[r²SCAN] ThNiSi (101) (#109), nonmagnetic calculation: E_surf = 1.8 J/m2
[r2SCAN+U] Cs7Fe4F15 (#14): modulus of rigidity (G) = 14 GPa, E = 37 GPa
[r²SCAN] Mg2Pt2Ga (Immm): atomic volume = 17 Å^3/atom
[r²SCAN] AuSiP (#160): modulus of rigidity (G) = 43 GPa, E = 110 GPa
[r²SCAN] Mg27PoSe26 (#225): modulus of rigidity (G) = 45 GPa, E = 110 GPa
[r²SCAN] Mn3Co2RhAs3 (Amm2), (140) surface: E_vac − EF = 4.4 eV
[r²SCAN] Cu16MgFe7Sn8Se32 (#121): crystal density = 5.51 g/cm^3, formation energy with respect to competing phases = 27 meV atom⁻¹, atomisation energy per atom = 3.57 eV/atom, total DOS at the Fermi energy = 0.00 per eV per atom
[r²SCAN] SrCoO2 (110) (#63): IP = 2.0 eV
[DD-RSH-CAM with spin-orbit coupling] Cs2PbBr6 (#225): calculated band-gap energy = 2.0 eV
[r²SCAN] Ta5Si3N (P63/mcm), (11-22) surface: E_surf = 2.1 J/m2
[r²SCAN] Ca24MnRu5O36 (#147): atomic volume = 13 Å^3/atom
[r²SCAN] YPd6Hg5 (#65): bulk modulus B0 = 123 GPa
[r²SCAN] Y2AlH2 (#139): crystal density = 4.13 g/cm^3, formation energy with respect to competing phases = 2 meV atom⁻¹, atomisation energy per atom = 3.97 eV/atom, total DOS at the Fermi energy = 0.24 per eV per atom
[r2SCAN+rVV10] K2Sb4S7 (100) (#15): E_surf = 0.3 J/m2
[HSE06] Ag8InAl7O16 (#164): magnetic moment = 0.0 μB per atom
[r²SCAN] Ti4Ga2AlGe5 (I-4m2), interstitial H: binding energy (BE) of one additional H atom = -0.10 eV, excess volume of the cell with one added H atom over the pristine cell = 2.0 Å3, difference in total cell magnetic moment (with minus without one interstitial H atom) = 0.00 μB